First-principles data

compound & space group & method & other spins edge below the valence band top [eV] & other spins edge above the conduction band bottom [eV] \\
\hline
Sr$_{3}$Co$_{3}$O$_{8}$ & Cm & r2SCAN+U & 0.22 & 0.60 \\
MnVO$_{4}$ & Pc & r2SCAN+U & 1.25 & 0.75 \\
Eu2(C4O4)2(C2O4)·4H2O & P21/c & r2SCAN+rVV10 & 0.08 & 3.16 \\
scheelite-type LiYbF$_{4}$ & - & r2SCAN & 1.02 & 5.83 \\
C18H12FeN5O3 & P21 & r2SCAN+rVV10 & 0.36 & 0.16 \\
BiMg$_{2}$ZrO$_{6}$ & R3 & r2SCAN & 1.36 & 3.77 \\
Na$_{6}$CoF$_{8}$ & Fm$\bar{3}$m & r2SCAN+U & 0.74 & 0.53 \\
Na$_{2}$Fe(SO$_{4}$)$_{2}$·4H$_{2}$O & P2$_{1}$/c & r2SCAN+U & 1.24 & 0.28 \\
NiPt(NH$_{3}$)$_{4}$(C$_{2}$O$_{4}$)$_{2}$·4H$_{2}$O & I222 & r2SCAN+U+rVV10 & 0.02 & 0.00 \\
RbBe$_{2}$MoF$_{8}$ & R$\bar{3}$ & r2SCAN+U & 1.97 & 0.15 \\
Ca2CrHfO6 & P21/c & r2SCAN+U & 0.78 & 1.43 \\
K2CoBr5 & I4mm & r2SCAN+U+rVV10 & 0.15 & 2.02 \\
Na$_{5}$EuTaP$_{4}$ & Cc & r2SCAN & 1.19 & 0.26 \\
Li$_{4}$NiCo$_{3}$(PO$_{4}$)$_{4}$ & Pm & r2SCAN+U & 0.05 & 0.01 \\
CoFe$_{2}$(AsO$_{4}$)$_{2}$(OH)$_{2}$·4H$_{2}$O & P2$_{1}$/c & r2SCAN+U & 0.28 & 0.01 \\
C$_{10}$H$_{10}$CuN$_{4}$O$_{6}$ & P2$_{1}$/c & r2SCAN+rVV10 & 0.19 & 0.21 \\
C$_{2}$H$_{8}$Cl$_{2}$CoN$_{4}$S$_{2}$ & Cc & r2SCAN+rVV10 & 0.55 & 1.82 \\
Sr$_{2}$SnVO$_{6}$ & P2$_{1}$/c & r2SCAN+U & 1.32 & 0.77 \\
Rb$_{5}$KF$_{7}$ & Cmcm & r2SCAN & 0.01 & 5.21 \\
CuAs$_{2}$O$_{4}$ & P4$_{2}$/mbc & r2SCAN & 0.05 & 1.58 \\
UCs2Br5F & Cm & r2SCAN+U & 1.08 & 0.86 \\
Na$_{2}$(O$_{2}$)Cl & C2/m & r2SCAN & 0.54 & 3.57 \\
TlMoH2Cl8 & P-1 & r2SCAN+U+rVV10 & 0.60 & 0.76 \\
NaCuNpCl$_{6}$ & P$\bar{3}$1c & r2SCAN+U+rVV10 & 0.11 & 0.50 \\